First-principles data

Sr2LaO3 (C2/m) | r2SCAN+rVV10 | ΔR between polarizations at 633 nm: 24 points | imaginary part of the interband dielectric function averaged over 800–2500 nm: 13.4 | average C_abs/V of a small sphere in water (λ = 700–1350 nm): 24.4 μm² per μm³ | average C_abs/V of a small sphere in water (λ = 400–700 nm): 19.0 μm² per μm³
2H-CuAlO2 (P63/mmc) | HSE06 hybrid DFT | heat of formation: -2.19 eV atom⁻¹
niobium vanadium germanide Nb2VGe2 (P4/mbm, #127) | GGA-PBEsol | crystal density: 8.14 g/cc | energy above the convex hull of competing phases: 92 meV/atom | N(EF): 0.71 per eV per atom
CoGeNb2O8 (C2/m) | r2SCAN+U | K0: 198 GPa